Crystal & Space group & Functional & Remark & Result \\
\hline
Ca$_3$O$_9$Si$_2$Sn & P2$_1$/c, #14 & HSE06 hybrid DFT & - & calculated min. direct gap 5.53 eV; calculated band gap with SOC 5.49 eV; mass density 3.78 g/cm3; energy relative to the most stable decomposition products -4 meV atom⁻¹ \\
CdI$_4$Mn & C2/m, #12 & r²SCAN+rVV10 & - & conduction-band density of states effective mass 0.88 m_e; density of states effective mass of holes m$_{dh}$ 1.40 m_e; smallest vertical gap to the next band up among states near the conduction band edge 0.72 eV; lightest principal electron mass 0.32 m_e; heaviest principal electron mass 6.79 m_e; splitting between the spin-up and spin-down conduction band minima 0.43 eV \\
Ag$_2$CdSnTe$_4$ & I-42m, #121 & HSE06+D3 & - & calculated min. direct gap 0.70 eV; calculated band gap with SOC 0.46 eV; mass density 6.18 g/cm3; energy relative to the most stable decomposition products 51 meV atom⁻¹ \\
Al$_{24}$FeGa$_7$N$_{32}$ & Cm, #8 & r2SCAN meta-GGA & the magnetic order is undecided & magnetic moment per atom 0.08 Bohr magnetons per atom \\
(301) AsLiO$_4$Zn surface & I-4, #82 & r²SCAN+rVV10 & - & E$_{surf}$ 0.80 J/m^2 \\
Ag$_5$RbSe$_3$ & P4/nbm, #125 & r2SCAN meta-GGA & - & formation energy -0.39 eV/atom \\
GaIn$_3$O$_6$ & Ia-3, #206 & G0W0 with spin-orbit coupling & - & calculated E$_g$ 3.07 eV \\
GeMoO2 & P2/c & r²SCAN+U & - & elastic shear modulus 28 GPa; modulus of elasticity in tension 78 GPa \\